Calculated properties

When GaAlP2 [P3m1] is calculated with LDA, the VRH shear modulus G is 51.22 GPa, the modulus of elasticity (Hill average) is 129.0 GPa, the elastic constant C11 is 164.5 GPa, the elastic constant C12 is 58.35 GPa and the elastic constant C13 is 41.37 GPa.
We ran GGA-PBE on monoclinic ZnSn2GeO4 [Cm] ((100)-plane biaxial strain: +1.2%) and found that its average volume per atom is 17 Å3/atom.
We ran GGA-PBE on tetragonal KNaPbN2 [P-4m2] and found that its enthalpy of formation is 0.5 eV atom⁻¹.
When rhombohedral Al5B2N7 [R3m] is calculated with r²SCAN, the density is 3.291 g/cm3, the avg. NN distance rNN is 1.744 Å, the cell parameter a is 2.964 Å, the c-axis length is 50.63 Å and the average Al-site bond length (4 nearest neighbors) is 1.850 Å.
When rhombohedral ordered Hf0.5Zr0.5N [R-3m] ((0001)-plane biaxial strain: -1.5%) is calculated with GGA-PBEsol, the average DOS within approximately ±0.2 eV of the Fermi level is 0.297 states/eV per atom, the mean Fermi velocity ⟨vF⟩ is 8.467 10⁵ m/s, the energy difference ΔE with respect to the unstrained lattice is 8.123 meV per atom and the mean in-plane normal stress in the tension-positive convention is -7.532 GPa.
We ran LDA on monoclinic BaLa2HfO6 [P21/c] and found that its CBM effective mass is 0.71 m_e.
We ran GGA-PBEsol on cubic ordered Sc0.25Al0.75N [P-43m] and found that its average volume per atom is 11 Å3/atom.
We ran WC on trigonal PbCdS2 [P3m1] (2 GPa) and found that its CBM effective mass is 0.39 m_e.